Formula	Space group	Method	Remark	Alloy formation enthalpy from the I-42m parent compounds LiCd2ScTe4 and LiMg2ScTe4 [meV/atom]
monoclinic Li2Mg3CdSc2Te8	C2	DFT (LDA)	doubtful: it includes the strain energy of another functional's geometry	0.077
LiMgCdScTe4	C2	DFT-r2SCAN	doubtful: it includes the strain energy of another functional's geometry	0.481
Li2MgCd3Sc2Te8	C2	DFT-r2SCAN	doubtful: it includes the strain energy of another functional's geometry	0.223